Calculated properties

Formula  System  Theory  Remark  Result
O vacancy complexed with NH near the o-Hf0.5Zr0.5O2(100)/a-SiO2 heterointerface  offset 0.3 Å from interface no. 1 toward the interior of the orthorhombic Hf0.5Zr0.5O2  r2SCAN  one site in one model; a metastable level in HSE06; the passivant doesn't stay bonded at the defect; a nearby site is lower; a lower state of another sort isn't counted; includes a wider rearrangement of the stack; its depth differs with its charge; the same calculation in HSE06 missed its lab check  transition level above valence band of orthorhombic Hf0.5Zr0.5O2 (+3/+2) 1.49 eV
O-vacancy–2F complex near the interface of an orthorhombic Hf0.5Zr0.5O2(100) layer on amorphous Al2O3  at a depth of 0.0 Å in amorphous Al2O3 from interface 1  HSE06  one site in one model; a metastable level; the glass itself may hold the carrier; this method missed its lab check  transition level above valence band of orthorhombic Hf0.5Zr0.5O2 (0/-1) 5.44 eV; transition level above valence band of orthorhombic Hf0.5Zr0.5O2 (-1/-2) 5.31 eV